Computed values

Compound & System & Method & Remark & r(Ti-H) [Å] & Ti-Ti bond length (min) [Å] & max. Ti-Ti bond distance [Å] \\
\hline
Ti(0001) (clean surface) & surface Ti atom (bonded to H and 9 Ti; 0.1 Å below the adsorbate-free surface's top heavy atom; one of 3 alike) beside reacted SiMe2(NMe2)2 (split into C4H10NSi (on Ti), 2 × H (on Ti) and C2H6N (on Ti)), adsorbed at a surface density of 0.84 × 10¹⁴ per cm² & r2SCAN+rVV10 & other products may be lower & 1.89 & 2.76 & 2.99 \\